{"compound": "RhPd5", "space_group": "P4/mmm", "system": "(101) surface, 5.3 Å film", "method": "GGA-PBEsol", "vacuum work function [eV]": 5.13}
{"compound": "Fe3Pt", "space_group": "No. 139", "method": "MEAM (force field)", "remark": "without LO-TO splitting", "top zone-centre optical mode [cm⁻¹]": 232}
{"compound": "cesium strontium bromide(10-11)", "space_group": "No. 148", "system": "13.4 Å thick film", "method": "HSE", "specific surface energy [J/m^2]": 0.17}
{"compound": "HoTlS2(11-20)", "space_group": "No. 166", "system": "4.0 Å thick film", "method": "r²SCAN", "remark": "not the ground state", "VBM depth below vacuum [eV]": 5.70}